Simulation summary

[HSE06 (relaxed in HSE06)] chlorine substituting for oxygen in amorphous indium gallium zinc oxide (In:Ga:Zn = 1:2:1), Fermi level at the CB minimum, reservoirs ½Cl2 and ½O2 (remark: a learned potential made the glass; not checked against measurements; some of its traps are shallow in r2SCAN, and may ionise in a larger cell): standard deviation of the defect formation energy across sites (q = -1) = 0.59 eV
[rev-vdW-DF2//r²SCAN+rVV10] bare Mo(110), reaction Ru(tmm)(CO)3 → C7H5O3Ru* + H* (by C-H scission; Ru(tmm)(CO)3 = tricarbonyl(trimethylenemethane)ruthenium) at a full inhibitor layer of trimethoxy(propyl)silane (bound by Si(nPr)(OMe)3 → SiC5H13O2* + CH2O* + ½ H2; 2.0 per nm²), 1.54 nm² cell (remark: not checked against measurements; an unconfirmed saddle): transition-state energy relative to the separated reactants = 0.44 eV, activation barrier from the adsorbed state = 1.03 eV, ΔETS, inhibited minus uninhibited surface, each at its best site = 5.05 eV